We ran HSE06 on nitrogen on the oxygen site near the interface of a-Al$_{2}$O$_{3}$ on a-InGaZn$_{4}$O$_{7}$ (at a depth of 6.4 Å in amorphous InGaZn$_{4}$O$_{7}$ from interface 1) (remark: one site in one model; a metastable level; the glass itself may hold the carrier; this method missed its lab check) and found that its (0/-1) charge transition level above the VBM of amorphous InGaZn$_{4}$O$_{7}$ is 0.92 eV. When Ga on Hf's site near the interface of amorphous HfO2 on amorphous InGaZn4O7 (3.8 Å into the amorphous HfO2 from interface 1, at a site bonded to 7 O) is calculated with r2SCAN (remark: one site in one model; a metastable level in HSE06; includes a wider rearrangement of the stack; not converged with the cell's size; its depth differs with its charge; the same calculation in HSE06 missed its lab check), the (+1/0) charge transition level above the VBM of amorphous InGaZn$_{4}$O$_{7}$ is 0.82 eV and the (0/-1) charge transition level above the VBM of amorphous InGaZn$_{4}$O$_{7}$ is 0.48 eV.